Simulation summary

Formula	Space group	System	Method	Remark	Result
SiC	P63mc	Mg on Si's site at the C core of the Frank partial of vacancy type, 4H polytype, Burgers vector 1/4[0001], line along ⟨11-20⟩, fault plane (0001), lowest core structure found, one defect per 12.3 Å of line	r²SCAN	-	distance between Mg and its closest neighboring atom at the core, charge -1 2.06 Å; Löwdin charge on Mg at the dislocation core in charge state -1 1.59 e; local magnetic moment of Mg at the dislocation core, charge state -1 (Hirshfeld partitioning) 0.01 μB; lowest-energy site to core center distance (q = -1) 0.8 Å; excess Voronoi cell volume in the defect-free core at its preferred segregation site (charge state -1) -1.9 %
an extra Mg atom in amorphous Zn2SiO4	-	charge +2, mean over cells' lowest sites	r²SCAN	this method missed its lab check; a learned potential made the glass	nearest-neighbor distance of Mg 2.00 Å
an extra Mg atom in amorphous SiOₓ with x = 1.75	-	charge 0, mean over cells' lowest sites	r²SCAN	this method missed its lab check; the glass is a bond-switching model	nearest-neighbor distance of Mg 1.83 Å